Calculated properties

Formula & Symmetry & Case & Method & Remark & Result & experiment \\
\hline
ordered Ge0.5Sn0.5Se0.25Te0.75 & No. 123 & - & MACE-MPA-0 (machine-learned potential) & - & lowest Γ-point phonon frequency excluding acoustic modes (imaginary reported as negative) -99.32 1/cm & - \\
Ba3ZrHf2O9 & No. 123 & - & DFT (LDA) & - & lowest Γ-point phonon frequency excluding acoustic modes (imaginary reported as negative) 68.68 1/cm & - \\
Pb2CGe & R3m & - & WC & - & lowest Γ-point phonon frequency excluding acoustic modes (imaginary reported as negative) 37.54 1/cm & - \\
Ca3ZnO4 & No. 123 & at the lattice parameters of Ca3CdO4 & DFT (PBEsol) & - & lowest Γ-point phonon frequency excluding acoustic modes (imaginary reported as negative) -177.1 1/cm & - \\
LaSi2 & No. 213 & - & DFT (r2SCAN) & - & lowest Γ-point phonon frequency excluding acoustic modes (imaginary reported as negative) 44.58 1/cm & - \\
Pb2HfSnO6 & R3m & - & MACE-MPA-0 (machine-learned potential) & - & lowest Γ-point phonon frequency excluding acoustic modes (imaginary reported as negative) -84.75 1/cm & - \\
Ba2TiNbO6 & P4/mmm & - & MACE-MPA-0 (machine-learned potential) & - & lowest Γ-point phonon frequency excluding acoustic modes (imaginary reported as negative) -98.88 1/cm & - \\
LiPF6 & No. 148 & biaxial ε∥ = +1%, (0001) plane & DFT (PBE) & - & lowest Γ-point phonon frequency excluding acoustic modes (imaginary reported as negative) 52.37 1/cm; average high-frequency dielectric constant 1.845; long-wavelength refractive index n∞ averaged over polarisation directions 1.358; linear birefringence (e-ray index minus o-ray index) 0.001 & - \\
CsICl2 & No. 166 & strained +4.5% in shear between [0001] and [1-100] & DFT (PBEsol) & - & lowest Γ-point phonon frequency excluding acoustic modes (imaginary reported as negative) 40.47 1/cm & - \\
Cu2ScGaO4 & No. 164 & at p = 3 GPa & MACE-MPA-0 (machine-learned potential) & - & lowest Γ-point phonon frequency excluding acoustic modes (imaginary reported as negative) 45.62 1/cm & - \\
NiAl2B6 & R-3m & - & MACE-MPA-0 (machine-learned potential) & - & lowest Γ-point phonon frequency excluding acoustic modes (imaginary reported as negative) 68.01 1/cm & - \\
WSe2 & - & nanosheet & PET-MAD-S 1.6+D3(BJ) (machine-learned potential) & - & lowest Γ-point phonon frequency excluding acoustic modes (imaginary reported as negative) 160.1 1/cm & - \\
TaW2 & No. 139 & - & DFT (PBE) & - & lowest Γ-point phonon frequency excluding acoustic modes (imaginary reported as negative) 159.2 1/cm & - \\
GeZn2PSb & No. 99 & - & PET-OMat-S (machine-learned potential) & - & lowest Γ-point phonon frequency excluding acoustic modes (imaginary reported as negative) -95.33 1/cm & - \\
zinc blende GaAs & - & uniaxially strained by -4.5% along [111] & MS2 & - & lowest Γ-point phonon frequency excluding acoustic modes (imaginary reported as negative) 277.5 1/cm & - \\
FeSe & - & sheet & DFT (PBE) & doubtful & lowest Γ-point phonon frequency excluding acoustic modes (imaginary reported as negative) 142.6 1/cm & - \\
SnCO4 & No. 125 & - & MACE-MPA-0 (machine-learned potential) & - & lowest Γ-point phonon frequency excluding acoustic modes (imaginary reported as negative) 69.09 1/cm & - \\
Ta8C3N5 & Pmm2 & Pmm2 order with 46% unlike pairs & MACE-MPA-0 (machine-learned potential) & - & lowest Γ-point phonon frequency excluding acoustic modes (imaginary reported as negative) -85.23 1/cm & - \\
beta-InSe & No. 194 & biaxial ε∥ = +1.6%, (0001) plane & DFT (LDA) & - & lowest Γ-point phonon frequency excluding acoustic modes (imaginary reported as negative) 17.97 1/cm & - \\
TaC & No. 187 & at the lattice parameters of MoC & DFT (PBE) & - & lowest Γ-point phonon frequency excluding acoustic modes (imaginary reported as negative) 585.7 1/cm & - \\
LiBaP & No. 187 & at the lattice parameters of LiBaAs & DFT (PBEsol) & - & lowest Γ-point phonon frequency excluding acoustic modes (imaginary reported as negative) 83.12 1/cm & - \\
SrMgS2 & No. 166 & +2% strain along [11-20], no Poisson relaxation & PET-MAD-S 1.6 (machine-learned potential) & - & lowest Γ-point phonon frequency excluding acoustic modes (imaginary reported as negative) 126.1 1/cm & - \\
C15 CaPd2 & Fd-3m & - & DFT (PBE) & - & lowest Γ-point phonon frequency excluding acoustic modes (imaginary reported as negative) 64.38 1/cm & - \\
rock salt MgO & - & +3% strain along [111], no Poisson relaxation & DFT (PBEsol) & - & lowest Γ-point phonon frequency excluding acoustic modes (imaginary reported as negative) 364.3 1/cm; average high-frequency dielectric constant 3.207; long-wavelength refractive index n∞ averaged over polarisation directions 1.791; linear birefringence (e-ray index minus o-ray index) 0.014 & unstrained MgO (Fm-3m): refractive index 1.74 (mean index); unstrained MgO (rocksalt, Fm-3m): electronic permittivity 2.94 \\
ordered K0.5Li0.5Te & No. 194 & at p = 1.5 GPa & DFT (PBEsol) & - & lowest Γ-point phonon frequency excluding acoustic modes (imaginary reported as negative) -38.05 1/cm & - \\
YTaO4 & No. 109 & - & SevenNet-0 (machine-learned potential) & - & lowest Γ-point phonon frequency excluding acoustic modes (imaginary reported as negative) 68.31 1/cm & - \\
ZnSiN2 & No. 166 & - & DFT (LDA) & - & lowest Γ-point phonon frequency excluding acoustic modes (imaginary reported as negative) 85.16 1/cm & - \\
W2MoSi6 & C222 & -1% biaxial strain in the (001) plane & PET-OMAD-S+D3(BJ) (machine-learned potential) & - & lowest Γ-point phonon frequency excluding acoustic modes (imaginary reported as negative) 153.1 1/cm & - \\
Pb2InTaO6 & No. 123 & - & MACE-MPA-0 (machine-learned potential) & - & lowest Γ-point phonon frequency excluding acoustic modes (imaginary reported as negative) -169.4 1/cm & - \\
ZnSnAs2 & No. 115 & at the lattice parameters of ZnSnP2 & DFT (PBE) & - & lowest Γ-point phonon frequency excluding acoustic modes (imaginary reported as negative) 34.89 1/cm & - \\
Al2Mo & P-3m1 & - & PET-OMAD-S (machine-learned potential) & - & lowest Γ-point phonon frequency excluding acoustic modes (imaginary reported as negative) 176.4 1/cm & - \\
B2 NiAl & Pm-3m & +0.5% biaxial strain in the (001) plane & MACE-MPA-0 (machine-learned potential) & - & lowest Γ-point phonon frequency excluding acoustic modes (imaginary reported as negative) 271.9 1/cm & - \\